crystal  case  functional  remark  d$_{min}$(Rh–Rh) [angstrom]  length of the longest rhodium–rhodium bond [angstrom]  d(Rh–C_ads) [angstrom]  d(Rh–Hf_ads) [angstrom]
bare Rh(111)  surface Rh atom (bonded to 9 Rh, and to C and Hf of the adsorbate; 0.3 Å above the adsorbate-free surface's top heavy atom) beside intact adsorbed HfCp(NMe2)3, coverage 1.01 per nm²  r2SCAN+rVV10  partly dissociated, with a bond stretched by over 18%  2.65  2.83  2.18  2.62